Calculated properties

We ran HSE06 on silicon incorporated on the hafnium site in non-crystalline Hf18.18La18.18O63.64 (arithmetic mean over sites) (remark: this method missed its lab check; a learned potential made the glass) and found that its E_vert(-2→-1) referenced to the valence band maximum is 1.73 eV and its unrelaxed charge transition level, energy below E_CBM, -2 → -1 in the -2 geometry is 3.60 eV.

We ran HSE06 on a fluorine interstitial defect in non-crystalline O66.67Si33.33 (remark: this method missed its lab check; a learned potential made the glass; HSE06 spreads holes too much in silica; only 3 of 6 sites gave a value) and found that its standard deviation over sites of the vertical charge transition level above the VBM, charge 0 to -1 is 0.56 eV.

When non-crystalline ZnO–In2O3–WO3 (79.1 mol% ZnO, 7 mol% In2O3, 13.9 mol% WO3) is calculated with r²SCAN+rVV10 (remark: a learned potential made the glass; this method failed its lab check; its conductivities tend to be low), the κ_AF at room temperature is 0.683 W/(m K) and the thermal diffusivity a (T = 300 K) is 0.265 mm²/s.

When non-crystalline Ta2O5–Al2O3–HfO2–SiO2 (36.7 mol% Ta2O5, 30 mol% Al2O3, 21.7 mol% HfO2, 11.7 mol% SiO2) is calculated with r²SCAN+rVV10 (remark: a learned potential made the glass), the minimum thermal conductivity at room temperature (Cahill-Pohl model) is 0.88 W/(m K), the Cahill minimum lattice thermal conductivity κ_min at high temperature is 0.97 W/(m K), the longitudinal sound velocity v_l is 4.64 km/s and the transverse elastic wave velocity is 2.54 km/s.

We ran r²SCAN+rVV10 on amorphous Al58Sr28Si14 oxynitride with 47% N (remark: a learned potential made the glass) and found that its density is 3.536 g cm⁻³, its Young's modulus (Y) is 125.500 GPa, its mean cation coordination number is 4.749, its mean bond distance is 2.132 Å and its energy of formation ΔE_f is -2.271 eV/atom.

We ran r²SCAN with HSE06's shift on non-crystalline In10Ge18Te8S64 (at.%) (remark: a learned potential made the glass) and found that its index of refraction (n) for 1550 nm light is 2.292.

We ran r²SCAN+rVV10 on non-crystalline Hf0.44Al0.29Si0.17Zr0.1O1.37N0.32 (remark: a learned potential made the glass) and found that its density is 6.282 g cm⁻³, its Young's modulus (Y) is 135.703 GPa, its mean cation coordination number is 5.218, its mean bond distance is 1.987 Å and its energy of formation ΔE_f is -3.026 eV/atom.

When amorphous Al58Hf42 oxide is calculated with r²SCAN+rVV10 (remark: a learned potential made the glass), the electronic contribution to the dielectric constant is 3.57 and the static permittivity ε_s is 14.0.